the reaction NH3* → NH2* + H* on Ir(111) precovered with 1.2 (MeCp) per nm², 1.61 nm² cell
functional: harmonic transition-state theory on r2SCAN+rVV10//rev-vdW-DF2
remark: the same calculation in rev-vdW-DF2 missed its lab check on clean surfaces' barriers; any barrier to entering the layer is left out
base-10 logarithm of the reaction probability per incident gas molecule at 300 °C, if not blocked by the layer: -2.8

reaction Ru(acac)2(CO)2* → Ru(acac)(CO)2* + acac* on Ru(0001) precovered with 7.5 H per nm², 1.59 nm² cell, acac: acetylacetonate
functional: harmonic transition-state theory on r2SCAN+rVV10//rev-vdW-DF2
remark: the same calculation in rev-vdW-DF2 missed its lab check on clean surfaces' barriers; any barrier to entering the layer is left out; the saddle is mainly another motion than the bond's breaking; may be too fast, as any rise to the separated fragments isn't counted
base-10 logarithm of the reaction probability per incident gas molecule at 300 °C, if not blocked by the layer: 0.0

reaction Cu(acac)2* → Cu(CH3C(O)CHC(CH2)O)(acac)* + H* on Al-terminated θ-CuAl2(001) precovered with 5.5 CH3 per nm², 1.83 nm² cell, acac: acetylacetonate
functional: harmonic transition-state theory on r2SCAN+rVV10//rev-vdW-DF2
remark: the same calculation in rev-vdW-DF2 missed its lab check on clean surfaces' barriers; the surface itself rearranges; the layer rearranges into a higher form than its reference, and a lower one may exist; may be too fast, as any rise to the separated fragments isn't counted
base-10 logarithm of the reaction probability per incident gas molecule at 300 °C, if not blocked by the layer: 0.0

Br–H bond scission in adsorbed HBr on Mo(110) with a Br precoverage of 3.6 × 10^14 cm⁻², 1.12 nm² of surface per periodic cell
functional: harmonic transition-state theory on rev-vdW-DF2
remark: this method missed its lab check on clean surfaces' barriers; any barrier to entering the layer is left out; the saddle is mainly another motion than the bond's breaking
base-10 logarithm of the reaction probability per incident gas molecule at 300 °C, if not blocked by the layer: 0.0

decomposition of MoO2Br2* to MoO2Br* + Br* over silicon-terminated tetragonal MoSi2(112) with preadsorbed oxygen (12.1 atoms/nm²), 1.24 nm² of surface per periodic cell
functional: harmonic transition-state theory on RPBE//rev-vdW-DF2
remark: the layer has a lower arrangement that the search missed; the surface itself rearranges; the layer rearranges into a higher form than its reference, and a lower one may exist; may include a further rebuilding of the surface
base-10 logarithm of the reaction probability per incident gas molecule at 300 °C, if not blocked by the layer: -29.2

the reaction RhCp(CO)2* → Rh(CO)2* + (Cp)* on Rh(111) precovered with 1.3 (Cp) per nm², 1.57 nm² cell
functional: harmonic transition-state theory on RPBE//rev-vdW-DF2
remark: DFT didn't follow the whole path; may be too fast, as any rise to the separated fragments isn't counted
base-10 logarithm of the reaction probability per incident gas molecule at 300 °C, if not blocked by the layer: -1.5